Calculated properties

- Sn6AuAg2Ni3Pd3 [R3, rhombohedral], +2% biaxial strain in the (10-10) plane: PBEsol cell volume per atom 18.1 A^3/atom
- InMoTiC [P6_3mc, hexagonal]: LDA average DOS within approximately ±0.2 eV of the Fermi level 0.423 states/eV per atom
- OCl2 [I4_1/amd, tetragonal], at 2 GPa: HSE06+D3 average electron effective mass 1.14 m0
- HgCu2GeSe2Te2 [P1, triclinic]: HSE06 calculated band gap 0.29 eV
- C12H16HgN2S8 [C2/m]: r²SCAN+D3(BJ) cell volume per atom 13.6 A^3/atom
- Ba2ZnAl [Imm2]: HSE12s+SOC (remark: doubtful) average DOS within approximately ±0.2 eV of the Fermi level 0.703 states/eV per atom
- AlCuMg2 [P6_3/mmc, hexagonal]: SevenNet-l3i5 (machine-learned potential) formation energy per atom -0.09 eV per atom
- TaSi3C4 [Amm2, orthorhombic]: LDA average DOS within approximately ±0.2 eV of the Fermi level 0.257 states/eV per atom